DFT results

Y4ZnAl3 (110) surface in No. 123, 10.0 Å thick layer
functional: PBEsol
electron work function: 3.44 eV